Simulation summary

K2MnCl4Br2 [I4/mmm]; vdW-DF-C09 (remark: doubtful); hole conductivity effective mass (directional harmonic mean) 1.382 m_e
Zn2BeSeTe2 [P3m1]; LDA; hole conductivity effective mass (directional harmonic mean) 0.221 m_e
Na2CdSiSe4 [I-4]; rev-vdW-DF2; hole conductivity effective mass (directional harmonic mean) 1.058 m_e
Sc2In2Al2GaN7 [Cm]; BEEF-vdW; hole conductivity effective mass (directional harmonic mean) 1.001 m_e
Ba2SH2 [P-3m1]; WC; hole conductivity effective mass (directional harmonic mean) 0.664 m_e
Mg6SeS2Te3 [P31m]; r²SCAN (remark: doubtful); hole conductivity effective mass (directional harmonic mean) 0.515 m_e
Al8In2N8SbAs [P-4]; TPSS (remark: doubtful); hole conductivity effective mass (directional harmonic mean) 2.039 m_e
InScS3 [Cmc21], 2D form, thickness 1 layer; r²SCAN+D3(BJ); hole conductivity effective mass (directional harmonic mean) 0.431 m_e
Mg2Ga2S5 [P-3m1]; rVV10; hole conductivity effective mass (directional harmonic mean) 0.752 m_e
Y2CBr2 [R-3m]; LDA (VWN) (remark: doubtful); hole conductivity effective mass (directional harmonic mean) 0.838 m_e
ScSeCl [Pmmn], 2D form, 3-layer; EV93; hole conductivity effective mass (directional harmonic mean) 0.392 m_e
LiAg3Cl4 [I-42m]; rSCAN; hole conductivity effective mass (directional harmonic mean) 1.855 m_e; median optical excitation energy 8.858 eV
B4P2AsSb [R3m]; PBEsol (remark: doubtful: the gap is so narrow that the bands may be inverted); hole conductivity effective mass (directional harmonic mean) 0.302 m_e
palladium selenite [C2/m]; optB88-vdW (remark: doubtful: differences from other cells or methods may come from unequal k-meshes, smearings or other settings); hole conductivity effective mass (directional harmonic mean) 2.959 m_e
ordered TaPtAl0.25In0.75 [P-43m]; r²SCAN+SOC (remark: doubtful); hole conductivity effective mass (directional harmonic mean) 0.409 m_e
ordered YTa0.5Nb0.5N2O [Pm]; rMGGAC; hole conductivity effective mass (directional harmonic mean) 0.951 m_e